[HSE06] O9P2Th2 (Cmce), La on the Th site (La_Th): transition level above valence band (0/-1) = 1.47 eV, transition level below conduction band (0/-1) = 5.48 eV